First-principles data

Mo at the Σ7 (21-30)[0001] symmetric tilt grain boundary in hcp Ru, one solute atom per 0.61 nm²
functional: r2SCAN
remark: this method missed its lab check
solute binding energy at the most stable site relative to a substitutional site in bulk Ru, negative if bound: -0.41 eV